Calculated properties

Ni₅Cu₂Au₂ (Immm), -2% (001) biaxial strain
functional: PET-OMat-S (machine-learned potential)
average volume per atom: 12 Å³/atom

ordered In₀.₆Ga₀.₄P₀.₂Sb₀.₈ (Imm2)
functional: r2SCAN
electronic DOS in a window of about ±0.2 eV centered on the Fermi energy: 0.018 states/eV per atom

ZrCo6Ge6 (P6/mmm)
functional: r2SCAN+rVV10
remark: doubtful: it includes the strain energy of another functional's geometry
formation energy: -0.2 eV atom⁻¹

TaRhCo₄ (F-43m)
functional: PBEsol+DMFT
largest screened d-shell local moment in the paramagnetic phase: 0.556 μ_B
max. d-shell μ_inst: 1.532 μ_B
quasiparticle mass enhancement: 1.771

FeCu₁₂In₃ (P4/mmm), +1.5% axial strain in the [100] direction
functional: PBEsol+DMFT
largest screened d-shell local moment in the paramagnetic phase: 2.439 μ_B
max. d-shell μ_inst: 2.654 μ_B

C15 ZrCo₂, +1.5% (001) biaxial strain
functional: HSE06
lowest zone-centre optic mode frequency (negative when imaginary): 84.00 cm-1

LiYTi₂O₆ (R3), +0.5% axial strain in the [11-20] direction
functional: HSE06+BSE
E_B of the lowest-lying direct exciton: 0.684 eV
energy of the first bright exciton: 4.299 eV
refractive index at 589 nm including excitonic effects: 2.410

KPH (P1), +3% uniaxial strain along [100]
functional: r2SCAN
remark: doubtful: this method may have relaxed the cell to another structure than the given one
hole effective mass m_h* harmonically averaged over directions: 2.090 m₀
elastic strain energy: 1.040 meV per atom
uniaxial tensile stress (negative in compression): 0.496 GPa